Simulation summary

V$_6$Fe$_5$Ni (space group Immm, orthorhombic) by r2SCAN + SOC → magnetic anisotropy constant K 0.082 MJ/m³, anisotropy energy E$_{ani}$ 0.0065 meV per magnetic atom, magnetization due to electron spin 0.09 T
tetragonal SrSnO3 (space group I4/mcm), 119Sn Mössbauer spectrum by DFT (r2SCAN) → isomeric shift of Sn referred to CaSnO$_3$ or SnO$_2$ 0.01 mm/s, Sn quadrupole splitting -0.12 mm/s, V$_{zz}$ at the Sn nucleus 1.50 ×10²¹ V/m², tin electric field gradient (EFG) asymmetry parameter 0.00
YMg$_2$Cu$_3$ (space group P6$_3$/mmc, hexagonal) by DFT (r2SCAN) → width of the hyperbolic frequency range 0.00 eV, ⟨ε$_2$^inter⟩ (800–2500 nm) 44
C$_6$H$_4$F$_3$N (space group P2$_1$2$_1$2$_1$, orthorhombic) by r2SCAN+rVV10 → average C Bader charge 0.36 e, average H Bader charge 0.29 e, average N Bader charge -1.23 e, average F Bader charge -0.69 e